Simulation summary

1. Ru<sub>2</sub>CuAl<sub>3</sub> (P4/mmm): DFT (LDA) formation enthalpy -0.6 eV/atom
2. K<sub>3</sub>Na<sub>3</sub>La<sub>4</sub>O<sub>9</sub> (R3m): DFT-r2SCAN formation enthalpy -2.6 eV/atom
3. chalcopyrite copper iron disulfide: r2SCAN+rVV10 formation enthalpy -0.5 eV/atom; vs lab value: formation enthalpy = -0.4933 eV/atom (tetragonal, 298 K)
4. PuRhBi (F-43m): DFT-r2SCAN formation enthalpy -0.6 eV/atom